{"compound": "Magnéli phase V₄O₇ (001) surface", "method": "DFT (r2SCAN)", "E_surf [J/m^2]": 1.12}
{"compound": "K₄Na₁₄Ba₉O₁₈", "space_group": "C2/m", "method": "r2SCAN+rVV10", "magnetic moment [μB/atom]": 0.00}
{"compound": "MgCd₂BeS₄", "space_group": "Pc", "method": "hybrid DFT (HSE06)", "magnetic moment [μB/atom]": 0.00}
{"compound": "Ge₂WN₄", "space_group": "P6₃/mmc", "method": "the study of doping limits (r2SCAN+rVV10, against HSE06's band edges)", "p-type doping limit relative to the valence band maximum [eV]": -0.76}
{"compound": "Tl₃In₃WO₁₂", "space_group": "R3", "method": "DFT (r2SCAN)", "magnetic moment [μB/atom]": 0.00}
{"compound": "LaSbO₃", "space_group": "Pnma", "system": "N at the O position (NO)", "method": "r2SCAN, against HSE06's band edges", "donor energy level below the bottom of the conduction band [eV]": 2.28, "acceptor ionization energy ΔEA from the valence band edge [eV]": 1.09, "depth of the defect's deepest level from the nearer band edge [eV]": 1.09}
{"compound": "RaHfSe3", "space_group": "Pnma", "method": "DFT (r2SCAN)", "electronic contribution to the dielectric constant from r2SCAN": 8.38}
{"compound": "La₇Cu₈RhO₁₆", "space_group": "P1̄", "method": "r2SCANh", "V/N [A^3/atom]": 17.1}
{"compound": "Hf₄Cd₄InB₆", "space_group": "P3m1", "method": "DFT (r2SCAN)", "V/N [A^3/atom]": 14.5}
{"compound": "NaSrTaSiO₆", "space_group": "F4̄3m", "method": "DFT (r2SCAN)", "energy gain upon hole self-trapping [eV]": 0.32, "hole polaron level above the VBM [eV]": 1.14}
{"compound": "Cd₃TeSe₂", "space_group": "Imm2", "method": "hybrid DFT (HSE06)", "magnetic moment [μB/atom]": 0.00}
{"compound": "Ba2MgH6", "space_group": "R-3m", "method": "r2SCAN+rVV10", "D_calc [g/cm³]": 3.99, "E_compound − E_competing phases [meV/atom]": 10, "energy of cohesion [eV per atom]": 2.84}